NiCoFe2Ge8 (No. 71), biaxial ε_∥ = -1.6%, (010) plane / r2SCAN meta-GGA / magnetic moment per atom 0.12 Bohr magnetons per atom
NiAuPt4Co2 (No. 99) / DFT (PBEsol) / magnetic moment per atom 0.73 Bohr magnetons per atom
Ni3In (Pm-3m), +3.6% shear strain between [110] and [001] / HSE06 hybrid DFT / magnetic moment per atom 0.35 Bohr magnetons per atom
Ba2FeTaO6 (barium iron tantalate) (No. 123), biaxial ε_∥ = +1.6%, (001) plane / r2SCAN meta-GGA (remark: not the ground state) / magnetic moment per atom 0.49 Bohr magnetons per atom
Rb3CrO8 (I-42m) / r2SCAN meta-GGA / magnetic moment per atom 0.08 Bohr magnetons per atom
Mn4N (tetramanganese nitride) (No. 221) / HSE06 hybrid DFT (remark: doubtful) / magnetic moment per atom 0.08 Bohr magnetons per atom; vs experiment: saturation moment per atom = 0.2 μB (0 K)
Au2UGe2 (No. 139) / HSE06 hybrid DFT (remark: not the ground state) / magnetic moment per atom 0.59 Bohr magnetons per atom
CoMn7 (No. 139) / DFT (PBEsol) / magnetic moment per atom 0.04 Bohr magnetons per atom
MnRuSe2 (P-4m2) / rev-vdW-DF2+SOC / magnetic moment per atom 0.52 Bohr magnetons per atom
VBr3 (vanadium(III) bromide) (No. 12), antiferromagnetic order between adjacent (100) planes / PBEsol+SOC / magnetic moment per atom 0.00 Bohr magnetons per atom
Al2Cu3Ti3Ni2 (No. 6) / DFT-LDA / magnetic moment per atom 0.00 Bohr magnetons per atom
Ca2Cu2CoO2S2 (I4/mmm) / HSE06 hybrid DFT / magnetic moment per atom 0.11 Bohr magnetons per atom
Ni3Co3Ru (No. 160), (0001) biaxial strain, ε_∥ = +2.25%, ε_⊥ = 0 / DFT (PBEsol) / magnetic moment per atom 0.92 Bohr magnetons per atom
Au4V (No. 12), shear strain of +2.4% between the [010] and [100] directions / HSE06 hybrid DFT / magnetic moment per atom 0.00 Bohr magnetons per atom; vs experiment: unstrained Au4V (phase not stated): saturation moment per atom = 0.166 μB (4.2 K, at 44 kOe, ordered by annealing under compression)
Co2Ir3W (No. 12), uniaxial strain ε = -0.75% along [001] / DFT (PBEsol) (remark: doubtful) / magnetic moment per atom 0.36 Bohr magnetons per atom
FePd2Ni5 (I4/mmm) / DFT (PBEsol) / magnetic moment per atom 0.80 Bohr magnetons per atom
VMgF6 (No. 12), biaxial ε_∥ = -1%, (100) plane / HISS / magnetic moment per atom 0.12 Bohr magnetons per atom
AuCoBa2N2 (No. 47) / r2SCAN meta-GGA / magnetic moment per atom 0.00 Bohr magnetons per atom
Ni7Pd2Fe2Mn (No. 25), biaxial ε_∥ = +1.5%, (001) plane / DFT (PBEsol) / magnetic moment per atom 1.19 Bohr magnetons per atom
GdSH (P4/nmm), at 4 GPa / DFT (PBEsol) / magnetic moment per atom 2.34 Bohr magnetons per atom
MnTaSe5 (No. 11), uniaxial strain ε = +1.5% along [010] / HSE12s (remark: not the ground state) / magnetic moment per atom 0.55 Bohr magnetons per atom
Hf3VS4Te4 (No. 156), shear strain of +2.4% between the [11-20] and [0001] directions / DFT-LDA / magnetic moment per atom 0.10 Bohr magnetons per atom
CrPt12 (Im-3) / optB86b-vdW (remark: not the ground state) / magnetic moment per atom 0.09 Bohr magnetons per atom
Ir6MnTa (No. 123), moments aligned in the same direction / WC / magnetic moment per atom 0.33 Bohr magnetons per atom
Cu2CeLaSi2 (No. 164) / DFT (PBEsol) / magnetic moment per atom 0.11 Bohr magnetons per atom
CuFe3O (No. 221) / r2SCAN meta-GGA / magnetic moment per atom 1.50 Bohr magnetons per atom
Cr4ZrSe8 (P-3m1), +1.5% biaxial strain in the (0001) plane / HSE06 hybrid DFT / magnetic moment per atom 0.91 Bohr magnetons per atom
Rh2CrCa (No. 123), under an applied pressure of 9 GPa / HSE06 hybrid DFT / magnetic moment per atom 0.73 Bohr magnetons per atom
AlCoFe2C (No. 123) / DFT-LDA / magnetic moment per atom 0.10 Bohr magnetons per atom
RuScSrBaO6 (No. 216) / AM05 (remark: not the ground state) / magnetic moment per atom 0.24 Bohr magnetons per atom
L10 NiPt / DFT (PBEsol) / magnetic moment per atom 0.50 Bohr magnetons per atom; vs experiment: NiPt (disordered, Fm-3m): saturation moment per atom = 0.25 μB (disordered, vibrating sample magnetometer)
Co4FeNi5 (No. 123) / rVV10 / magnetic moment per atom 1.26 Bohr magnetons per atom